La2Ti3O9 (space group C2/m); r2SCAN; calculated density: 5.37 g/cc; formation energy with respect to competing phases: 31 meV per atom; cohesive energy Ec: 6.94 eV per atom
ZrNb2Tc (space group Immm); r2SCAN; calculated density: 8.69 g/cc; formation energy with respect to competing phases: 4 meV per atom; cohesive energy Ec: 6.44 eV per atom; density of states at the Fermi energy: 0.63 per eV per atom
Au3Al2 (space group Pnma); r2SCAN; calculated density: 12.29 g/cc; formation energy with respect to competing phases: 32 meV per atom; cohesive energy Ec: 3.80 eV per atom; density of states at the Fermi energy: 0.21 per eV per atom
ThCu2 (space group P6/mmm); r2SCAN+rVV10; calculated density: 10.51 g/cc; formation energy with respect to competing phases: -29 meV per atom; cohesive energy Ec: 5.04 eV per atom; density of states at the Fermi energy: 0.60 per eV per atom
Cu15Mg8Ge8NbTe32 (space group I-4); r2SCAN+rVV10; calculated density: 5.39 g/cc; formation energy with respect to competing phases: 82 meV per atom; cohesive energy Ec: 3.34 eV per atom; density of states at the Fermi energy: 0.18 per eV per atom
podlesnoite (BaCa2(CO3)2F2); r2SCAN+rVV10; calculated density: 3.70 g/cc; formation energy with respect to competing phases: -3 meV per atom; cohesive energy Ec: 6.06 eV per atom [experiment: density 3.6 g/cm³ (podlesnoite, calculated from X-ray cell)]
InSbO3 (space group R-3); vdW-DF-cx; calculated density: 5.42 g/cc; formation energy with respect to competing phases: 252 meV per atom
Nb8Re (space group I4/mmm); r2SCAN; calculated density: 9.76 g/cc; formation energy with respect to competing phases: 11 meV per atom; cohesive energy Ec: 6.65 eV per atom; density of states at the Fermi energy: 1.14 per eV per atom
ScCoSi3 (space group Cmmm); r2SCAN; calculated density: 4.15 g/cc; formation energy with respect to competing phases: 19 meV per atom; cohesive energy Ec: 5.12 eV per atom; density of states at the Fermi energy: 0.42 per eV per atom
Na3PdAs3 (space group C2/m); r2SCAN; calculated density: 4.50 g/cc; formation energy with respect to competing phases: 43 meV per atom; cohesive energy Ec: 2.78 eV per atom; density of states at the Fermi energy: 0.30 per eV per atom
Ba3Sr4O7 (space group Immm); r2SCAN+rVV10; calculated density: 5.53 g/cc; formation energy with respect to competing phases: 37 meV per atom; cohesive energy Ec: 5.36 eV per atom
Ti2Bi (space group I4/mmm); r2SCAN+rVV10; calculated density: 8.26 g/cc; formation energy with respect to competing phases: 21 meV per atom; cohesive energy Ec: 4.37 eV per atom; density of states at the Fermi energy: 0.48 per eV per atom
ecandrewsite (ZnTiO3); optB86b-vdW; calculated density: 5.15 g/cc; formation energy with respect to competing phases: 7 meV per atom [experiment: density 5.12 g/cm³ (298 K)]
Zr3WN6 (space group Ibca); r2SCAN; calculated density: 7.20 g/cc; cohesive energy Ec: 6.77 eV per atom
Sr8CaCu7F32 (space group Immm); r2SCAN+U; calculated density: 4.33 g/cc; formation energy with respect to competing phases: 18 meV per atom
FeCoSi2 (space group P21); r2SCAN; calculated density: 6.63 g/cc; formation energy with respect to competing phases: -12 meV per atom; cohesive energy Ec: 5.08 eV per atom; density of states at the Fermi energy: 0.14 per eV per atom